Q: What does HSE give for Ag₂Au₄La (space group No. 139)?
A: The energy of formation is -0.44 eV per atom.

Q: What does HSE12s give for In₄AgCuSb₂Se₄ (space group No. 21) (remark: doubtful: it includes the strain energy of another functional's geometry)?
A: The energy of mixing from CuIn2SbSe2 and AgIn2SbSe2 in the I-4m2 structure is 0.275 meV/atom.

Q: What does GGA-PBEsol give for a K(Ba) center (site 1 of 2) in LaBa₃Te₄ (space group No. 65) (1 out of 12)?
A: The density of states within about 0.4 eV of the Fermi level is 0.338 states/eV per atom.

Q: What does r2SCAN+D3(BJ)-ATM give for Al2NP (space group Pmc21)?
A: The calculated band gap is 1.00 eV.

Task: estimate the OFR2 result for a Pb(Sc) center in NiAs-type ScTe (1 out of 24) (remark: doubtful: it includes the strain energy of another functional's geometry).
Answer: substitution energy 2.70 eV

Q: What does r²SCAN give for Hg₃Pb₂SnCa₃O₆Cl₆ (space group No. 8)?
A: The volume is 20.7 Å³ per atom.

Task: estimate the GGA-PBEsol result for RhCr (space group No. 123).
Answer: elastic constant C13 192.7 GPa, elastic constant C33 481.7 GPa, elastic constant C44 204.4 GPa, Poisson's ratio (Hill average) 0.258, longitudinal speed of sound in a polycrystal 7.063 km/s and transverse speed of sound in a polycrystal 4.036 km/s

Task: estimate the HSE result for a (001)-oriented Sn₂In₂Ag₃ surface (space group No. 12) (film thickness 9.6 Å).
Answer: work function 4.28 eV

Q: What does HSE give for a film with its surfaces parallel to the (010) planes of Ag₆Au₂Sb (thickness t ≈ 13 Å (ordered-cell indices), Cd substitution at the outermost Ag sites)?
A: The calculated band gap is 0.00 eV.

Q: What does GGA-PBEsol give for Pb₄Sr₄S₄Te₃Se (space group No. 160)?
A: The volume is 29.8 Å³ per atom.

Q: What does SG4 give for a (0001)-oriented Zn₆RuCa₂ surface (space group No. 164) (film thickness 5.8 Å)?
A: The work function is 3.76 eV.

Task: estimate the r²SCAN result for a Ta(Ge) center in full-Heusler Co₂MnGe (25% Ta doping).
Answer: density of states within about 0.4 eV of the Fermi level 0.302 states/eV per atom, spin polarisation near the Fermi level 60.06 %, net spin moment of the cell 21 μB and largest spin moment on one atom 3.527 μB